Calculated properties

| Formula | System | Method | Remark | Result |
|---|---|---|---|---|
| amorphous phase of As<sub>2</sub>Se<sub>3</sub> | reaction Se-Se + H2O → Se-OH + H-Se of one molecule with one Se-Se bond, lowest found in a search over such bonds | r2SCAN+rVV10 | barely checked against measurements; a learned potential made the glass; probably about 0.2 eV too low, to judge by coupled cluster on molecules | transition-state energy relative to the gas-phase molecule and pristine glass 1.15 eV |
| amorphous phase of La<sub>2</sub>Si<sub>2</sub>O<sub>7</sub> | reaction La-O + CH3OH → La-OCH3 + H-O of one molecule with one La-O bond, at one 2.64 Å bond picked as typical, with the attacked La bonded to 8 O, and the leaving O to 1 Si and 3 La at angles of 94°, 98° and 113° to the bond | r2SCAN+rVV10 | barely checked against measurements; a learned potential made the glass; other bonds change too; probably about 0.2 eV too low, to judge by coupled cluster on molecules; the search is unsure in glasses with a metal | transition-state energy relative to the gas-phase molecule and pristine glass 1.83 eV; E<sub>act</sub> with respect to the molecule's most favorable state next to the bond 1.14 eV |
| H-free a-SiO_xC_y with 9 at.% C (cell composition Si<sub>42</sub>C<sub>10</sub>O<sub>64</sub>) | reaction Si-C + H2S → Si-SH + H-C of one molecule with one Si-C bond, at one 1.89 Å bond picked as typical, with the attacked Si bonded to 2 O and 2 C, and the leaving C to 4 Si at angles of 82°, 112° and 120° to the bond | r2SCAN on r2SCAN+rVV10 geometries | barely checked against measurements; the glass is a bond-switching model; probably about 0.2 eV too low, to judge by coupled cluster on molecules | transition-state energy relative to the gas-phase molecule and pristine glass 3.61 eV; E<sub>act</sub> with respect to the molecule's most favorable state next to the bond 3.79 eV |
| amorphous phase of GeS<sub>2</sub> | reaction S-S + CH3OH → S-OCH3 + H-S of one molecule with one S-S bond, at one 2.06 Å bond picked for a low transition state, with the attacked S bonded to 1 S and 1 Ge, and the leaving S to 1 S and 1 Ge at an angle of 100° to the bond | PBE0-D3(BJ) on r2SCAN+rVV10 geometries | barely checked against measurements; a learned potential made the glass; other bonds change too; probably about 0.2 eV too low, to judge by coupled cluster on molecules; the highest of 2 saddles; a higher saddle may lie on the way | transition-state energy relative to the gas-phase molecule and pristine glass 2.32 eV; E<sub>act</sub> with respect to the molecule's most favorable state next to the bond 2.92 eV |